Calculated properties

r2SCAN+rVV10 predicts that the band of the antisymmetric Si-O stretch of O bonded to two Si (one mode per cell) at the reacting site after the step Si-O-H* + HfCl4 → Si-O-HfCl3* + HCl (earlier: SiCl4 binds at O-H and loses Cl as HCl, then H2O replaces the grafted group's Cl with OH, releasing HCl (three times)) on Q³ α-cristobalite SiO2(101) surface (4.9 SiOH nm⁻²) (1.6 nm² cell) (remark: not checked against measurements; the product may have lower forms) has an absolute IR intensity A per cell (E-field perpendicular to the surface) of 270 km/mol.